Crystal  Space group  Case  Functional  Remark  Result
orthorhombic Li2CsSb  Pmmn  (100) slab, 14.3 Å film  r2SCAN+SOC  -  CBM depth below vacuum 2.05 eV
tetragonal Sn4In3  I4/mmm  point defect Si(In) (next to 8 In and 4 Sn), 1 in 15  HSE06  doubtful  energy of substitution 1.03 eV
trigonal Zn3Ti9C2N  P-3m1  -  HISS  doubtful: it includes the strain energy of another functional's geometry  alloy formation enthalpy from the Pm-3m parent compounds Ti3ZnN and Ti3ZnC -2.201 meV/atom
rhombohedral InKBr3  R3  -  HSE06  -  volumetric mass density 3.478 g cm⁻³; mean NN distance 2.874 Å; a 7.974 Å; lattice parameter c 20.47 Å; average distance d_avg from Br to the 4 nearest atoms 3.183 Å
BeCdSe2  I-42d  neutral Cd vacancy, 32-atom cell  HSE06  -  calculated largest eigenvalue gap in the neighborhood of the Fermi level 1.513 eV; calculated HOMO-LUMO energy gap ΔEHL 0.613 eV; net μ_spin per cell 2 μB; maximum local spin moment 0.308 μB
tetragonal Ag2PdSc3  P4/mmm  (101) slab, 9.5 Å film  r2SCAN  -  E_vac − EF 3.45 eV
trigonal Ca2SrN2  P-3m1  (11-20) slab, 5.9 Å film  PBEsol+D3  doubtful: it includes the strain energy of another functional's geometry  surface formation energy 1.51 J/m2
rhombohedral Ga3B2P3Sb2  R3m  (11-20) slab, 7.5 Å film  LDA  doubtful: it includes the strain energy of another functional's geometry  surface formation energy 0.61 J/m2